formula  space group  system  functional  remark  result  measured
Pu2Si3  Cmcm  -  r2SCAN meta-GGA  -  magnetic moment 0.00 μB/atom  -
Zn8Al15BO32  R-3m  -  r2SCAN, harmonic  -  lowest optical phonon at Γ (negative if imaginary) by r2SCAN -359 cm⁻¹; highest phonon at Γ without the LO shift by r2SCAN 832 cm⁻¹; lowest phonon among the waves that double the cell (negative if imaginary) by r2SCAN -359 cm⁻¹; most imaginary phonon (negative, or 0 if there is none) by r2SCAN -359 cm⁻¹; top of the phonon spectrum by r2SCAN 850 cm⁻¹  -
Pt3Te2  R32  -  r2SCAN+rVV10  -  magnetic moment 0.00 μB/atom  -
Sc10Se19  P4_2/n  -  r2SCAN+rVV10  -  shear modulus 43 GPa; Young's modulus 111 GPa  -
Sn(SO3)2  Pa-3  ISPIN = 1  HSE06 hybrid DFT  -  volume 14.4 Å³/atom  -
Sc3Ni2Al4  Cmcm  (010) face  r2SCAN meta-GGA  -  work function 3.54 eV  -
monoclinic LaPt2Ge2  P2_1/c  (110) face  r2SCAN meta-GGA  -  surface energy 1.24 J/m2  -
zinc-blende TiC  -  -  r2SCAN meta-GGA  -  magnetic moment 0.00 μB/atom  -
MgIn  P4/mmm  -  r2SCAN meta-GGA  -  magnetic moment 0.00 μB/atom  -
Ag8Ga7MoO16  R-3m  -  HSE06 hybrid DFT  -  density 7.19 g/cm³; energy above competing phases 103 meV/atom  -
Sn2SiO6  C2/c  -  r2SCAN meta-GGA  -  theoretical band gap 2.80 eV  -
BaCd15Be8O24  P1  -  r2SCANh  -  formation energy -1.80 eV/atom  -
RuVTe3  P21/m  -  r2SCAN+rVV10  -  volume 25.3 Å³/atom  -
BaLa5Te8  I-4  -  r2SCAN+rVV10  64% if the elements aren't told apart  share of the equilibrium shape on its main form of face 25 %  -
Hg3SeS2  C2  (110) face  r2SCAN meta-GGA  -  surface energy 0.16 J/m2  -
La2Pd2Ga  Immm  -  r2SCAN meta-GGA  -  shear modulus 26 GPa; Young's modulus 70 GPa  -
alpha-Gd2Si2O7  -  -  r2SCAN meta-GGA  -  shear modulus 52 GPa; Young's modulus 137 GPa  -
Ca3PbS4  Pm-3m  element: S  r2SCAN, initial state alone  -  mean initial-state estimate of the S 2p3/2 binding energy 160.79 eV; range of the initial-state estimates of S 2p3/2 over the sites 0.09 eV  -
MnNi4  I4/m  -  r2SCAN meta-GGA  -  magnetic moment 1.29 μB/atom  Ni0.8Mn0.2 (alloy): saturation moment per atom = 0.43 μB (96 K, at elevated temperature, not extrapolated to 0 K, magnetization)
AgC4N3  Ima2  -  HSE06 hybrid DFT  -  theoretical least direct gap 4.71 eV; theoretical band gap with spin-orbit coupling 4.66 eV  -
K2BaSnTe4  I-42m  -  DD-r2SCANH with spin-orbit coupling  -  excess of the least direct gap over the band gap by DD-r2SCANH 0.03 eV  -
Hf3TiN4  R-3m  (01-18) face  r2SCAN meta-GGA  on (01−18), with the saddle 0.58 eV below the gas  barrier to splitting gaseous H2O in r2SCAN 0.00 eV  -
Pb2Te3  C2/c  (10-1) face  the study of adsorption in HSE06+D4 (starting from r2SCAN+rVV10's structures)  -  adsorption energy of CO by HSE06+D4 -0.22 eV  -
TaMo4Si3  I4/mcm  (211) face  r2SCAN meta-GGA  -  work function 4.54 eV  -
In2GeSe  I-42d  -  r2SCANh  -  formation energy -0.36 eV/atom  -
Ag3VS4  P-43m  -  HSE06 hybrid DFT  -  theoretical band gap 1.76 eV  -
spinel ZnAl2S4  -  neutral Zn monovacancy (V_Zn), Zn-rich  r2SCAN meta-GGA  -  formation energy 4.53 eV  -
TiSnO4  Pmn2_1  -  HSE06 hybrid DFT  -  theoretical least direct gap 3.50 eV; theoretical band gap with spin-orbit coupling 3.50 eV  -
Ti5Si3C  P6_3/mcm  (21-32) face  DFT (PBEsol)  -  work function 3.71 eV  -
HfTa2N4  Cmcm  neutral N vacancy, N-rich  r2SCAN meta-GGA  -  formation energy 2.11 eV  -
MgFeTi(PO4)3  R3c  ion: H, by: interstitial, directions: 3  a search for hops corrected in HSE06 (with a learned potential, which alone relaxed some or all structures)  -  migration barrier for interstitial H in all three directions, by HSE06 0.811 eV  -
Cu3NbO4  Pnma  neutral O vacancy, O-rich  r2SCAN meta-GGA  -  formation energy 3.99 eV  -